Formula & Space group & System & Theory & Remark & Surface energy [J/m2] \\
\hline
BaHfSe₃ & P1̄ & (012) surface plane & r2SCAN+rVV10 & - & 0.5 \\
Bi15Sc16RuS48 & R3 & (01-12) surface & r2SCAN & - & 0.3 \\
BaAg₂In₂ & Pnma & (012) surface plane & r2SCAN & - & 0.7 \\
Y₂Co₃Al₉ & Cmcm & (001) surface plane, NSP calculation & r2SCAN & - & 1.8 \\
CdIn₄P₄Se & R3m & (112̄6) surface plane & r2SCAN & - & 0.8 \\
Y2In & Pnma & (100) surface & r2SCAN & - & 1.1 \\
N₂SeS₂O₂ & C2/c & (310) surface plane & r2SCAN+rVV10 & - & 0.2 \\
PrNiSn₂ & Cmcm & (001) surface plane, NSP calculation & r2SCAN & - & 0.9 \\
SrCu₉Sn₄ & I4/mcm & (110) surface plane & r2SCAN & - & 1.1 \\
Sr₂Ir₂O₇ & Fd3̄m & (110) surface plane & r2SCAN & - & 1.1 \\
Ti₂MoB₂ & P4/mbm & (201) surface plane & r2SCAN & - & 2.9 \\
TlBi₂O₆ & P4₂/mnm & (110) surface plane & r2SCAN & - & 0.7 \\
Lu2MgS4 & Fd-3m & (210) surface & r2SCAN & - & 0.9 \\
Ag₂GeTe₂Se & Cmc2₁ & (110) surface plane & r2SCAN+rVV10 & - & 0.3 \\
G-phase Zr₆Co₁₆Ge₇ & - & (100) surface plane & r2SCAN & - & 2.0 \\
Mn₅Ir & Cmmm & (151) surface plane & r2SCAN & - & 1.9 \\
MnSi₂Te₄ & R3̄m & (0001) surface plane & r2SCAN+rVV10 & - & 0.2 \\
ScMgAl₂ & P4/mmm & (100) surface plane & r2SCAN & - & 1.3 \\
Ca₂In & Pnma & (100) surface plane & r2SCAN+rVV10 & - & 0.7 \\
Zr2Ni3Si & P63/mmc & (10-12) surface, no spin & r2SCAN & - & 2.1 \\
Nb₃₆MnSi₂₃ & Pmm2 & (110) surface plane, NSP calculation & PBEsol & - & 2.4 \\
Ru4AlGe3 & R3 & (11-20) surface & r2SCAN & - & 2.1 \\
WAl & Fd3̄m & (111) surface plane & r2SCAN & - & 2.3 \\
CuCd₂AlS₄ & Cm & (001) surface plane & r2SCAN & - & 0.4 \\
Ni₇Si₁₆As & Fm3̄m & (210) surface plane, NSP calculation & r2SCAN & - & 0.9 \\
CaLaMnNbO6 & Pc & (010) surface & r2SCAN & - & 1.0 \\
ScBe5 & P6/mmm & (20-21) surface & r2SCAN & - & 2.5 \\
SrY2O4 & Pnma & (001) surface & r2SCAN+rVV10 & - & 1.2 \\
ordered Hf₀.₅Ti₀.₅O₂ & P2₁2₁2 & (012) surface plane & r2SCAN & - & 1.2 \\
Nb₂Mn₃Co & P6₃/mmc & (112̄2) surface plane & r2SCAN & - & 2.4 \\
K2TeO3 & P-3 & (10-11) surface & r2SCAN & perhaps lowered by a distortion & 0.3 \\
Ti₃W₁₃ & Amm2 & (211) surface plane & r2SCAN & - & 3.6 \\